Simulation summary

With r2SCAN+SOC, we obtain for a neutral Se-on-S antisite (site 2 of 3) in Cd₅S₃SeTe [Cm, #8] (supercell size: 30 atoms, reference: pure elements) (remark: doubtful: it includes the strain energy of another functional's geometry) an energy of formation of 0.15 eV.

With PET-OMAD-S+D3(BJ) (machine-learned potential), we obtain for a neutral Te vacancy (site 1 of 3) in Sb2As2Se3Te3 [Cm] (30-atom cell, from the pure elements) an energy of formation of 1.82 eV.

Calculations on a neutral Ag vacancy in CsAgF3 [I4/mcm] (30-atom cell, from the pure elements) with DFT-r2SCAN yield an energy of formation of 2.01 eV.

Calculations on a neutral As-on-In antisite in AlIn₃SbAs₃ [R3m, #160] (supercell size: 32 atoms, reference: pure elements) with PET-MAD-S 1.6 (machine-learned potential) yield an energy of formation of 1.75 eV.

Calculations on a neutral Ti vacancy in Ti2SiGe [P2/m] (24-atom cell, from the pure elements) with SevenNet-l3i5 (machine-learned potential) yield an energy of formation of 0.91 eV.

Calculations on the neutral S vacancy in HfZrO₃S [Pmm2, #25] (supercell size: 24 atoms, reference: pure elements) with DFT-r2SCAN yield an energy of formation of 4.43 eV.

With DFT (LDA), we obtain for a neutral interstitial B atom in Nb₃C₂I [P3̄m1, #164] (supercell size: 24 atoms, reference: pure elements) (remark: doubtful: it includes the strain energy of another functional's geometry) an energy of formation of 1.95 eV.

Calculations on the neutral Si vacancy in Si₄GeC₃ [P4̄3m, #215] (supercell size: 32 atoms, reference: pure elements) with PET-OMAD-S (machine-learned potential) yield an energy of formation of 1.32 eV.